monoclinic Cs2TeSe3 (Cm, No. 8) by r2SCAN+rVV10 → volume per atom 38.8 Å3/atom